hexagonal pentatitanium trisilicide (P6$_{3}$/mcm, hexagonal), Si self-interstitial ($\mathrm{Si_{i}}$) / r²SCAN (remark: not checked against measurements; uses lower magnetic states in which it wasn't relaxed) / effective E$_{f}$ of the defect in stoichiometric material at 300 °C 1.61 eV
trigonal Ni$_{2}$Al$_{3}$ (P$\bar{3}$m1, trigonal), complex of one Ni atom on an Al site and one Al vacancy / r²SCAN (remark: this method missed its lab check on diffusion in compounds; its lowest form is Ni vacancy plus 2 × Ni on Al's site) / effective E$_{f}$ of the defect in stoichiometric material at 300 °C 5.39 eV
tetragonal dihafnium silicide (I4/mcm, tetragonal), Si self-interstitial ($\mathrm{Si_{i}}$) / GGA-PBEsol (remark: not checked against measurements) / effective E$_{f}$ of the defect in stoichiometric material at 300 °C 4.51 eV
cubic ScAl (Pm$\bar{3}$m, cubic), complex of one Sc atom on an Al site and one Al vacancy / r²SCAN (remark: this method missed its lab check on diffusion in compounds; uses lower magnetic states in which it wasn't relaxed) / effective E$_{f}$ of the defect in stoichiometric material at 300 °C 1.76 eV